DFT results

Q: What does rev-vdW-DF2 give for the band of the Si-O stretch of OH bonded to Si (mixed with the bend of OH bonded to Si; motion of the slab's own bonds; the lower in wavenumber of 2 such; one mode per cell) at the reacting site after the step O-H* + O-Ru(EtCp)* → (O)2Ru* + EtCpH (earlier: Ru(EtCp)(dmpd) binds at O-H and loses dmpd as Hdmpd; dmpd = 2,4-dimethylpentadienyl) on amorphous SiO2 with 4.1 OH per nm² (1.5 nm² cell) (remark: one small patch, and a learned potential made the glass; the product may have lower forms)?
A: The mean bond length ⟨r⟩ of the stretching bonds is 1.682 angstrom.